F7ThTl3 (Cm)
functional: r2SCAN
energy above hull: 40 meV/atom
cohesive energy: 4.72 eV/atom
density: 7.09 g/cm³
formation energy with spin-orbit coupling: -2.998 eV/atom

C10H11Cl2NO2 (Pc)
functional: r2SCAN+rVV10 shifted to the HSE06 gap
refractive index at 589 nm (along b): 1.68
refractive index at 589 nm (perpendicular to the ab plane): 1.85
refractive index at 589 nm (along a): 1.90

FeH6Sr2 (Fm-3m)
functional: r2SCAN
bulk over shear modulus: 1.47
longitudinal sound speed: 5.20 km/s
transverse sound speed: 3.11 km/s
mean sound speed: 3.44 km/s
Debye temperature: 457 K
minimum lattice thermal conductivity: 1.3 W/(m K)

Bi4La5Sb (I4/m)
functional: r2SCAN+rVV10
energy of formation: -1.35 eV per atom